MnGa7Rh8F48 (#2) by r²SCAN0 (remark: the magnetic order is undecided) → net magnetic moment 0.1 μB per atom
Nb2Mo2AlC3 (#156), non-spin-polarized by DFT-r2SCAN → density 7.35 g/cm³, cohesive energy 6.72 eV/atom, states at Fermi level 0.445 per eV per atom
Ta10Al6B (#162) by DFT-r2SCAN → net magnetic moment 0.0 μB per atom
Ca3HfV12O32 (C2/m) by DFT-HSE06 → computed band gap 1.7 eV
ordered Ga0.75Al0.25P (#215), Cr_Ga by the study of a defect (r²SCAN, against HSE06's band edges) → defect's formation energy in mid-gap, under the growth that favours it 1.73 eV
LaCO (#12) by r²SCAN+rVV10 → net magnetic moment 0.0 μB per atom
Sc2Ru (#227) by DFT-PBEsol → net magnetic moment 0.0 μB per atom
Sr2Cu5Al5 (#65) by DFT-r2SCAN → spin polarisation of the current, negative for the minority spin 0.00 %, lowest plasma frequency of any direction 4.39 eV, highest plasma frequency of any direction 5.27 eV, resistivity times mean free path 14.4 10⁻¹⁶ Ω m², resistivity times mean free path, along the best axis 13.1 10⁻¹⁶ Ω m², resistivity times mean free path, along the worst axis 16.2 10⁻¹⁶ Ω m²
NiPdTe(210) (#62) by DFT-r2SCAN (remark: on (210), S next to Ni, H to Ni and Pd) → barrier to splitting adsorbed H2S in r2SCAN 0.43 eV, transition-state energy for splitting H2S in r2SCAN -0.018 eV
YZr3N4 (#221) by DFT-PBEsol → formation energy -1.9 eV per atom
KGe3AsP2 (Pmc21) by DFT-HSE06 → computed least direct gap 1.93 eV
BaRhSn(001) (#129) by DFT-r2SCAN → surface energy 0.2 J/m²
Pd2BiPo (P-6m2), (11-22) surface by r²SCAN+rVV10 → surface energy 0.8 J/m²
palladium selenate (#15) by r²SCAN+rVV10 → shear modulus 17 GPa, Young's modulus 43 GPa
chalcopyrite AuInTe2 by r²SCAN+rVV10 → shear modulus 15 GPa, Young's modulus 42 GPa
Cu5Al5Pb2 (#65) by DFT-r2SCAN → net magnetic moment 0.0 μB per atom